DFT results

1. HfNb2O8Ti [Pmmm, no. 47]: PET-OMat-S (machine-learned potential) G_VRH 79.87 GPa, Hill Young's modulus EH 212.8 GPa
2. HgLiNaTe2 [P-4m2, no. 115]: LDA calculated band gap 0.24 eV
3. MoTe4W [P-6m2, no. 187]: MACE-MPA-0+D3(BJ) (machine-learned potential) elastic stiffness constant C44 14.70 GPa, Poisson's ratio νH in the Hill approximation 0.252
4. CCr2NNb2 [P4mm, no. 99], ε = -4.5% along [100], all other strain components zero: r2SCAN average nearest-neighbor distance ⟨dNN⟩ 2.062 Å, shortest center-to-vertex distance in the C coordination polyhedron 2.052 Å, maximum first-shell bond length around carbon 2.278 Å